DFT (LDA) predicts that layered hexagonal AlN co-doped with 8.33 cat% Zn and 8.33 cat% Zr, held flat (epitaxially strained to the (0001) plane of the wurtzite phase at 0% biaxial strain, single Al₄₀Zn₄Zr₄N₄₈ SQS) (remark: not checked against measurements) has an energy above the wurtzite film of 328.2 meV per formula unit.
HSE06-D3(BJ)//r2SCAN+rVV10 gives the etch step (*Ge)(*GeH)2GeH + HCl(g) → (*GeH)2GeHCl + *GeH (HCl breaking the Ge-Ge back bond) on H-Ge(110) surface with each top Ge atom singly terminated (1.36 nm² slab model) (remark: r2SCAN+rVV10 missed its lab check on barriers) an E_act (adsorbed reactants → TS) of 2.05 eV, an E(TS) − E(separated reactants) of 1.87 eV, a backward barrier of 1.88 eV and an effective barrier (largest energy rise from an earlier to a later state along the pathway) of 2.05 eV.